Simulation summary

bare Si0.5Ge0.5(100), with buckled dimers (p(2×2)) versus amorphous SiO2 with 4.1 OH per nm², initial uptake of Si3H8 with no inhibitor, precursor at 10 Pa by transition-state theory on optB88-vdW//r2SCAN+rVV10 (no better than guessing on published processes) (remark: r2SCAN+rVV10 missed its lab check on sticking probabilities; first steps on ideal surfaces, not a film's selectivity; one patch of a glass that a learned potential made; the slab has a lower form; this approach missed its lab check on selectivity) -> log10 of the uptake rate on bare SiGe over that on SiO2 (400 °C) 8.0